When the band of the bend of CH bonded to two C and Hf (the 2nd highest in wavenumber of 6 such; one mode per cell) at the reacting site before the step O-Hf(C5H5)(NMe2)(OH)* + H2O → O-Hf(C5H5)(OH)2* + HNMe2 (earlier: HfCp(NMe2)3 binds at O-H and loses NMe2 as HNMe2, then H2O replaces the grafted group's NMe2 with OH, releasing HNMe2) on hydroxylated (101) face of α-cristobalite SiO2 with 4.9 OH nm⁻² present as single silanols (in-plane cell area of 1.6 nm²) is calculated with r2SCAN+rVV10 (remark: not checked against measurements), the infrared intensity (per cell, field normal to the surface) is 0.1 km/mol.